Q: What does ωB97X-D3(BJ) give for gaseous Si(OtBu) (name: (tert-butoxo)silicon)?
A: The R_Si–O is 1.635 Å.

Task: estimate the B3LYP-D4/C-PCM result for the intermediate in the aqueous cleavage of the Si-O bond of Si((CH2)3NH2)(OH)2-OSiH3 (a cluster model of a low-k film or a silane's monolayer) by F⁻ (3 further explicit waters, etchant at 1 mol/L, associative path; at this point: adduct).
Answer: Si-O bond distance (bond to the leaving group) 1.762 Å, internuclear separation R(Si–F) of the new bond 1.840 Å and angle between the newly bound group and the leaving group at the reaction center 175 deg

Q: What does B3LYP-D4/C-PCM give for the third transition state in the aqueous cleavage of the Si-O bond of Si(OH)3-OSi(OH)3 (a cluster model of SiO2) by HF with HCl (3 further explicit waters, etchant at 1 mol/L, its parts already together, associative path; at this point: Si-O breaks)?
A: The Si-O bond distance (bond to the leaving group) is 2.271 Å and the magnitude of the imaginary wavenumber is 130 cm⁻¹.

Task: estimate the B3LYP-D4/C-PCM result for the second intermediate in the aqueous cleavage of the Si-O bond of Si(OH)2-O in the ring Si(OH)2O(SiH2O)3 (a cluster model of SiO2) by acid hydrolysis with H3O⁺ (3 further explicit waters, etchant at 1 mol/L, associative path; at this point: adduct).
Answer: Si-O bond distance (bond to the leaving group) 1.931 Å

Q: What does ωB97X-D3(BJ) give for the product complex of the gas-phase ligand exchange Ir(acac)(CO)2 + SiH3N(CH3)2 → Ir(N(CH3)2)(CO)2 + SiH3OC(CH3)(CHC(CH3)(O)) (singlet; acac: acetylacetonate)?
A: The Si–O separation for the bond created by the reaction is 1.69 Å and the silicon-oxygen bond order from Mayer analysis for the bond that the reaction forms is 0.98.

Q: What does B3LYP-D4/C-PCM give for the third transition state in the aqueous cleavage of the Si-O bond of Si(OH)F2-OH by H3PO4 (3 further explicit waters, etchant at 1 mol/L, associative path; at this point: Si-O breaks)?
A: The Si-O bond distance (bond to the leaving group) is 2.321 Å and the magnitude of the imaginary wavenumber is 155 cm⁻¹.

Task: estimate the B3LYP-D4/C-PCM result for the first transition state in the aqueous cleavage of the Si-O bond of Si(CH3)2F-OSiH3 (a cluster model of a low-k organosilicate) by HF2⁻ (3 further explicit waters, etchant at 1 mol/L, associative path; at this point: Si-F forms).
Answer: Si-O bond distance (bond to the leaving group) 1.657 Å, magnitude of the imaginary wavenumber 48 cm⁻¹, silicon–fluorine separation along the forming bond 2.361 Å and entering group–reaction centre–leaving group angle 79 deg

Q: What does B3LYP-D4/C-PCM give for the third transition state in the aqueous cleavage of the Si-O bond of Si(OH)3-OH by H3PO4 (3 further explicit waters, etchant at 1 mol/L, associative path; at this point: Si-O breaks)?
A: The Si-O bond distance (bond to the leaving group) is 2.340 Å and the magnitude of the imaginary wavenumber is 94 cm⁻¹.

Task: estimate the B3LYP-D4/C-PCM result for the first intermediate in the aqueous cleavage of the Si-O bond of SiF3-OGe(OH)3 (a cluster model of SiGe's oxide) by HF (3 further explicit waters, etchant at 1 mol/L, associative path; at this point: adduct).
Answer: Si-O bond distance (bond to the leaving group) 1.652 Å

Q: What does B3LYP-D4/C-PCM give for the third transition state in the aqueous cleavage of the Si-O bond of Si(OH)3-OSi(OH)3 (a cluster model of SiO2) by acetic acid (3 further explicit waters, etchant at 1 mol/L, associative path; at this point: Si-O breaks)?
A: The Si-O bond distance (bond to the leaving group) is 2.264 Å and the magnitude of the imaginary wavenumber is 127 cm⁻¹.

Task: estimate the B3LYP-D4/C-PCM result for the second transition state in the aqueous cleavage of the Si-O bond of SiH-O at a corner of the cage Si4O6, whose other corners bear H (a cluster model of hydrogen silsesquioxane) by HF (3 further explicit waters, etchant at 1 mol/L, associative path; at this point: Si-O breaks and 2 H transfers).
Answer: Si-O bond distance (bond to the leaving group) 1.896 Å and magnitude of the imaginary wavenumber 460 cm⁻¹

Task: estimate the B3LYP-D4/C-PCM result for the second transition state in the aqueous cleavage of the Si-O bond of SiF3-OSi(CH3)3 (a cluster model of a silylated oxide or low-k film) by acid hydrolysis with H3O⁺ (3 further explicit waters, etchant at 1 mol/L, associative path; at this point: H transfer).
Answer: Si-O bond distance (bond to the leaving group) 1.646 Å and magnitude of the imaginary wavenumber 63 cm⁻¹

Task: estimate the B3LYP-D4/C-PCM result for the first transition state in the aqueous cleavage of the Si-O bond of Si(OH)3-OSi(OH)3 (a cluster model of SiO2) by HF2⁻ with NH4⁺ (3 further explicit waters, etchant at 1 mol/L, its parts already together, associative path; at this point: Si-F forms).
Answer: Si-O bond distance (bond to the leaving group) 1.650 Å, magnitude of the imaginary wavenumber 146 cm⁻¹, silicon–fluorine separation along the forming bond 2.221 Å and entering group–reaction centre–leaving group angle 179 deg

Task: estimate the B3LYP-D4/C-PCM result for the second transition state in the aqueous cleavage of the Si-O bond of Si(CH3)(OH)2-OH (a cluster model of a low-k organosilicate) by HF with H3O⁺ (3 further explicit waters, etchant at 1 mol/L, its parts already together, associative path; at this point: Si-O breaks).
Answer: Si-O bond distance (bond to the leaving group) 2.249 Å and magnitude of the imaginary wavenumber 101 cm⁻¹

Task: estimate the B3LYP-D4/C-PCM result for the second intermediate in the aqueous cleavage of the Si-O bond of SiF3-OSiH3 (a cluster model of SiO2) by water (helped by H2PO4⁻) (3 further explicit waters, etchant at 1 mol/L, associative path; at this point: adduct).
Answer: Si-O bond distance (bond to the leaving group) 1.672 Å

Q: What does B3LYP-D4/C-PCM give for the third transition state in the aqueous cleavage of the Si-O bond of Si(OH)3-OZr(OH)3 (a cluster model of a silicate of Zr) by acid hydrolysis with H3O⁺ (3 further explicit waters, etchant at 1 mol/L, associative path; at this point: Si-O breaks)?
A: The Si-O bond distance (bond to the leaving group) is 2.252 Å and the magnitude of the imaginary wavenumber is 167 cm⁻¹.